Crystal & Case & Theory & Remark & +1/0 trap level above the valence band edge of amorphous Al$_{2}$O$_{3}$ [eV] \\
\hline
interstitial O near the interface of amorphous Al2O3 on amorphous SiO2 & 3.4 Å into the amorphous Al2O3 from interface 1, bonded to 1 O + 1 Si at charge +1, bonded to 2 Si at charge -2 & DFT-r2SCAN & one site in one model; one charge is only metastable; the defect moves or rebonds away from this site; its depth differs with its charge; the same calculation in HSE06 missed its lab check & -0.04 \\